Computed values

cubic Laves phase ScCo2, lattice parameters set to UCo2 values; MACE-MPA-0 (machine-learned potential); lowest optical-branch frequency at the BZ center (negative for an imaginary mode) 125.3 cm^-1